Computed values

K3Ag3SbAs [R3m] was studied in hybrid DFT (HSE06), where its formation energy equals -0.41 eV/atom.

orthorhombic tantalum aluminum boride (TaAlB) [Cmcm] was studied in PET-OMAD-S (machine-learned potential), where its formation energy equals -0.57 eV/atom.

orthorhombic ordered AlSb0.75P0.25 [Imma] was studied in SevenNet-0 (machine-learned potential), where its formation energy equals -0.20 eV/atom.

LaNiGa [P63/mmc] was studied in hybrid DFT (HSE06) (remark: doubtful: it includes the strain energy of another functional's geometry), where its formation energy equals -0.53 eV/atom.

Within DFT (PBEsol), monoclinic intermetallic Ag4In5 [C2/m] is found to have a formation energy of 0.01 eV/atom.

orthorhombic silver copper gallium selenide (AgCuGa2Se4) [Amm2] was studied in DFT (PBEsol), where its formation energy equals -0.40 eV/atom.

monoclinic intermetallic Ni8Cu3 [C2/m] was studied in DFT (r2SCAN), where its formation energy equals 0.05 eV/atom.

trigonal intermetallic PdCuSn2 [P-3m1] was studied in r2SCAN+SOC (remark: doubtful: it includes the strain energy of another functional's geometry), where its formation energy equals -0.24 eV/atom.

orthorhombic zirconium oxide (Zr2O) [Pnnm] was studied in MACE-MPA-0 (machine-learned potential) (remark: doubtful: it relaxed to a cell whose proportions differ from the given one's by over 8%), where its formation energy equals -1.87 eV/atom.

HfTi4N5 [I4/mmm] was studied in hybrid DFT (HSE06) (remark: doubtful: it includes the strain energy of another functional's geometry), where its formation energy equals -1.79 eV/atom.

Within PET-OMat-S (machine-learned potential), trigonal intermetallic Co3PtNi2 [P3m1] is found to have a formation energy of 0.04 eV/atom.

tetragonal RbK2TeH [P4/mmm] was studied in PET-OMat-S (machine-learned potential), where its formation energy equals -0.69 eV/atom.

monoclinic Zn2GeSi2O8 [C2/m] was studied in SevenNet-l3i5 (machine-learned potential), where its formation energy equals -1.98 eV/atom.

Within r2SCAN+D3(BJ)-ATM, orthorhombic TaNbWVS8 [Pmm2] (remark: doubtful: it includes the strain energy of another functional's geometry) is found to have a formation energy of -1.17 eV/atom.

Within DFT (LDA), orthorhombic intermetallic Rh5In6 [Immm] (remark: doubtful: it includes the strain energy of another functional's geometry) is found to have a formation energy of -0.41 eV/atom.

Within DFT (r2SCAN), a two-dimensional (2D) nanosheet of monoclinic molybdenum vanadium platinum selenide (MoVPt2Se8) [P2] (number of layers: 1) (remark: doubtful: it includes the strain energy of another functional's geometry) is found to have a formation energy of -0.51 eV/atom.

Within PET-OMat-S (machine-learned potential), trigonal intermetallic CoCu2Al3 [P3m1] is found to have a formation energy of -0.14 eV/atom.

Within r2SCAN+SOC, monoclinic titanium molybdenum niobium carbide (TiMo2NbC4) [C2/m] (remark: doubtful: it includes the strain energy of another functional's geometry) is found to have a formation energy of -0.46 eV/atom.

monoclinic ordered AgCd1.5Hg0.5AlS4 [Pm] was studied in PET-OMat-S (machine-learned potential), where its formation energy equals -0.59 eV/atom.

monoclinic Sb2AsTe2 [C2/m] was studied in HSE06+D3(BJ) (remark: doubtful: it includes the strain energy of another functional's geometry), where its formation energy equals -0.02 eV/atom.

CoTeI [Pmmn] was studied in GAM (remark: doubtful: it includes the strain energy of another functional's geometry), where its formation energy equals 0.11 eV/atom.

Within BEEF-vdW, Pd20Te7 [R-3] (remark: doubtful: it includes the strain energy of another functional's geometry) is found to have a formation energy of -0.27 eV/atom.

Within hybrid DFT (HSE06), Zr3Ni4Si2 [P-62m] (remark: doubtful: it includes the strain energy of another functional's geometry) is found to have a formation energy of -0.69 eV/atom.

Within r2SCAN+D3(BJ), In2Al5GaTe2Se2S4 [Cm] is found to have a formation energy of -0.72 eV/atom.